Computed values

At the r2SCAN level, the (131) surface of TiV2Mo3B4 (Amm2) shows a surface energy γ of 3.4 J/m2.

At the r2SCAN level, a (301)-oriented Ti3VMo surface (P2_1/m) shows a surface energy γ of 2.3 J/m2.

According to r2SCAN, a (100)-oriented Pb4ZrTi3O12 surface (I4mm) has a surface energy γ of 0.8 J/m2.

According to r2SCAN, a (331)-oriented ScPd6Sn surface (Fm-3m) has a surface energy γ of 1.6 J/m2.

According to r2SCAN+D4, a (10-14)-oriented Li2HfI6 surface (R-3) has a surface energy γ of 0.1 J/m2.

At the r2SCAN+rVV10 level, the (112) surface of CaCdSe2 (P-4m2) shows a surface energy γ of 0.5 J/m2.

At the r2SCAN level, a (10-1)-oriented Ba2SiSe2S2 surface (P2_1/m) shows a surface energy γ of 0.3 J/m2.

According to r2SCAN+rVV10, a (310)-oriented CaMg3O4 surface (Pm-3m) has a surface energy γ of 1.3 J/m2.